Simulation summary

When a (010)-oriented KSr₂RuO₅ surface [#71] (6.1 Å film) is calculated with r2SCAN meta-GGA (remark: not the ground state), the surface energy per unit area is 0.94 J/m².
When a (110)-oriented Sr₂ZnPAs surface [#36] (12.2 Å film) is calculated with r2SCAN+D3(BJ)-ATM, the surface energy per unit area is 1.07 J/m².